Compound  Space group  Case  Method  Remark  Result
trigonal TlPt2S3  P-3m1, trigonal  at T = 600 K  r2SCAN  -  median group velocity of heat-carrying phonons along the direction of lowest thermal conductivity 0.73 km/s; median τ of heat-carrying phonons along the direction of lowest κ 10 ps
Rb2NbCl6  I4/mmm  -  r2SCAN+rVV10 and HSE06  has imaginary modes  high-frequency dielectric constant ε∞ 3.03; refractive index 1.74; birefringence Δn 0.022; optical reflectivity at photon energies below Eg 0.073; electronic dipole polarizability 23.8 Å³ per formula unit; highest LO frequency of the IR-active modes 381 cm^-1